Simulation summary

Q: What does r2SCAN give for iridium-site palladium in LiSr3IrO6 in R-3c (1-in-4 replacement)?
A: The lattice constant a is 9.626 Å, the lattice constant c is 11.14 Å, the mean distance from the doped site to its 6 nearest neighbours is 2.020 Å and the change in volume per atom is 0.132 %.

Task: estimate the HSE06 result for a neutral silicon vacancy defect (10-fold site) in CoNi3Ge2Si2 in Amm2 (32 atoms per supercell).
Answer: density of states within about 0.4 eV of the Fermi level 0.271 states/eV per atom